First-principles data

| crystal | symmetry | system | theory | remark | result |
|---|---|---|---|---|---|
| Au5Cu4Ge2Sb | P3m1 | - | hybrid DFT (HSE06) | doubtful: it includes the strain energy of another functional's geometry | E_f 0.08 eV atom⁻¹ |
| Zr8Ru3Pd | P4/mmm | using the Ti8Ru3Pd cell parameters | DFT (PBEsol) | - | incompressibility 314 GPa |
| C11b Cr2Al | I4/mmm | uniaxial [001] strain of +0.5% | hybrid DFT (HSE06) | - | cell volume per atom 12.2 Å³/atom |
| Bi6O8S | R-3 | pressurized to 10 GPa | DFT (PBEsol) | - | ΔV/V -12.87 % |
| VW3S4Te4 | P3m1 | - | DFT (PBEsol) | doubtful: it includes the strain energy of another functional's geometry | E_f -0.34 eV atom⁻¹ |
| LaPdZn | Pnma | - | DFT (r2SCAN) | - | longest Zn–neighbour distance in the first coordination sphere 2.771 Å |
| Cd4Zn3S2Se5 | R3m | - | DFT (r2SCAN) | - | E_f -0.59 eV atom⁻¹ |
| CrFCl2 | Immm | +2% biaxial strain parallel to (001) | SCAN | - | hole effective mass mh* harmonically averaged over directions 1.946 m₀; highest spin moment of any atom 2.888 Bohr magnetons |
| Ba2SrZr2SnO9 | P-3m1 | - | hybrid DFT (HSE06) | - | cell volume per atom 14.3 Å³/atom |
| YHfNO2 | I212121 | pressurized to 5 GPa | DFT (r2SCAN) | - | hole effective mass mh* harmonically averaged over directions 1.028 m₀ |
| CsZnP | P-6m2 | - | optB88-vdW | - | E_f -0.60 eV atom⁻¹ |
| Ba2CuAgSb2 | P-6m2 | under uniaxial strain of +2% in the [11-20] direction, other dimensions fixed | N12 | - | ΔE vs. the undeformed cell 3.071 meV atom⁻¹; σ_uniaxial (tensile > 0) 1.765 GPa |
| AgAlGeS4 | P1 | - | PBE0 | doubtful: it includes the strain energy of another functional's geometry | relative energy vs. I-4 ordering 102.5 meV atom⁻¹ |
| Hf4ZrS9Te | P3m1 | - | HSE06+D3(BJ) | - | theoretical bandgap 0.00 eV |
| Ti3TeSe | Cmcm | on the lattice of V3TeSe | r2SCAN+D3(BJ) | - | mean nearest-neighbour distance 2.567 Å; average Ti-site bond length (first coordination sphere) 2.815 Å |
| SrZrN2 | I-42d | pressurized to 4.5 GPa | r2SCAN-L | - | hole effective mass mh* harmonically averaged over directions 1.065 m₀ |
| CoPd5Si3 | I-4m2 | - | PET-OMat-S (machine-learned potential) | - | cell volume per atom 15.0 Å³/atom |
| CsCd4N2As | P4/mmm | - | DFT (r2SCAN) | - | cell volume per atom 22.6 Å³/atom |
| VPtSe3Te | C2/m | - | SOGGA | - | theoretical bandgap 0.00 eV |
| CoCuP | F-43m | using the CoCuAs cell parameters | DFT (r2SCAN) | - | DOS near EF (about ±0.2 eV) 0.432 states/eV per atom; average vF 6.121 10⁵ m/s; spin polarization near EF 5.29 %; G_VRH 58.57 GPa; polycrystalline Young's modulus (Hill) 149.8 GPa; elastic constant C11 183.1 GPa |
| Hf2TaS2Se4 | Cm | - | rev-vdW-DF2 | - | DOS near EF (about ±0.2 eV) 0.312 states/eV per atom |
| L10 FePt | P4/mmm | +3% shear strain between [110] and [001] | DFT (r2SCAN) | - | mean nearest-neighbour distance 2.645 Å; shortest center-to-vertex distance in the Fe coordination polyhedron 2.645 Å; longest Fe–neighbour distance in the first coordination sphere 2.729 Å |
| AuCu3-type GdSn3 | - | - | DFT (PBEsol) | not the ground state | DOS near EF (about ±0.2 eV) 0.662 states/eV per atom; spin polarization near EF -28.30 %; highest spin moment of any atom 6.689 Bohr magnetons |
| TaPt3 | Pm-3m | - | MS2 | - | E_f -0.56 eV atom⁻¹ |
| C2N4O4Te3 | C2/c | pressurized to 3 GPa | HSE06+D3 | - | longest C–neighbour distance in the first coordination sphere 1.420 Å; ΔV/V -17.78 % |
| Co2B (dicobalt boride) | P63/mmc | using the Pt2B cell parameters | MACE-MPA-0 (machine-learned potential) | - | elastic constant C11 -8.38 GPa; elastic constant C12 -26.85 GPa; elastic constant C13 -60.33 GPa; elastic constant C33 -70.12 GPa; elastic constant C44 14.63 GPa |
| NpCl3 (neptunium trichloride) | P63/m | - | DFT (r2SCAN) | - | net magnetic moment μ 1.00 μ_B/atom |
| NdNiAl2 | Cmcm | - | DFT (PBEsol) | - | DOS near EF (about ±0.2 eV) 2.164 states/eV per atom; spin polarization near EF 71.66 %; highest spin moment of any atom 3.114 Bohr magnetons |
| Ta2FeSi2 | P4/mbm | pressurized to 2 GPa | DFT (PBEsol) | - | cell volume per atom 13.9 Å³/atom |
| rutile TaO2 | P42/mnm | - | r2SCAN-L | - | DOS near EF (about ±0.2 eV) 0.373 states/eV per atom |
| PuI3 (plutonium triiodide) | P63/m | - | SCAN+rVV10 | - | net magnetic moment μ 1.25 μ_B/atom |
| In6AlAs6Sb | R3m | - | SevenNet-l3i5 (machine-learned potential) | - | lowest zone-center optical phonon frequency (negative if imaginary) 22.58 cm⁻¹ |